Calculations on As substituting for Se (site 4 of 5) in Mo4ReS5Se5 [P1] (1 in 10) with r2SCAN+D3(BJ) (remark: doubtful: the cells may differ in a second way, such as a distortion that only some of them made, so their differences needn't come from the stated change) yield a N(E) within ~0.4 eV of E_F of 0.085 states/eV per atom, a spin polarization around the Fermi energy of 13.60 %, a total spin magnetic moment of the cell of 0.997 μB and a largest local magnetic moment (spin contribution) of 0.363 μB.